{"formula": "IrSc3O", "sg": "Cmcm", "case": "neutral O-site vacancy, 30-atom supercell, referenced to the pure elements", "xc": "PBEsol", "formation energy [eV]": 6.28}
{"formula": "InLa7", "sg": "Fm-3m", "case": "neutral In-site vacancy, 32-atom host supercell, La-rich regime", "xc": "r2SCAN", "remark": "doubtful", "formation energy [eV]": 0.88}
{"formula": "AlN", "sg": "R3m", "case": "neutral N-site vacancy (site 1 of 5), 70-atom host supercell, N-rich regime", "xc": "HSE06", "formation energy [eV]": 6.26}
{"formula": "CoRu3Ca2Ge4", "sg": "P-4m2", "case": "neutral Co on the Ru site (site 2 of 3), 30-atom supercell, referenced to the pure elements", "xc": "PBEsol", "formation energy [eV]": -0.06}
{"formula": "In4Ca9N", "sg": "P-1", "case": "neutral In-site vacancy, 28-atom supercell, referenced to the pure elements", "xc": "PBEsol", "formation energy [eV]": 1.38}
{"formula": "MoTa2Si2C5", "sg": "P3m1", "case": "neutral C on the Mo site, 40-atom supercell, referenced to the pure elements", "xc": "MACE-MPA-0 (machine-learned potential)", "formation energy [eV]": 2.52}
{"formula": "SnZnNbTi", "sg": "Pmmm", "case": "neutral Nb-site vacancy, 32-atom supercell, referenced to the pure elements", "xc": "r2SCAN+SOC", "formation energy [eV]": 0.84}
{"formula": "Ca2Au3Zn6", "sg": "P31m", "case": "neutral Zn-on-Au antisite, 33-atom cell, from the pure elements", "xc": "optB88-vdW", "remark": "doubtful: it includes the strain energy of another functional's geometry", "formation energy [eV]": 0.81}
{"formula": "Cd4MgS3Se2", "sg": "P1", "case": "neutral Se on the S site (next to 1 Cd and 3 Mg), 30-atom supercell, referenced to the pure elements", "xc": "AM05", "remark": "doubtful: it includes the strain energy of another functional's geometry", "formation energy [eV]": 0.32}
{"formula": "Bi5SbS4Te5", "sg": "P1", "case": "neutral Bi-on-Te antisite (next to 2 Bi and 1 Sb), 30-atom cell, from the pure elements", "xc": "PET-OMAD-S+D3(BJ) (machine-learned potential)", "formation energy [eV]": 0.41}
{"formula": "Ag2KCs3Sb2", "sg": "Pm", "case": "neutral Sb on the Ag site, 32-atom supercell, referenced to the pure elements", "xc": "PBEsol", "formation energy [eV]": 0.22}
{"formula": "Ga2InN2As", "sg": "P3m1", "case": "neutral N-site vacancy (next to 4 Ga), 48-atom supercell, referenced to the pure elements", "xc": "r2SCAN+D4", "remark": "doubtful: it includes the strain energy of another functional's geometry", "formation energy [eV]": 1.54}